PBEsol on HSE06 geometries gives a vacancy of Ga next to interstitial F in wurtzite GaN (space group P63mc) (charge +1, spin 3/2, about C3v symmetry, nucleus: Ga with 4 N at 1.94 to 1.95 Å, 3.46 Å from the atom with the most spin, mean of 3 alike) (remark: a state with opposed spins is lower; the ground state is unsure) an e²qQ/h for ⁶⁹Ga of 2.37 MHz and a net spin within the atom's Voronoi cell of -0.001 electrons.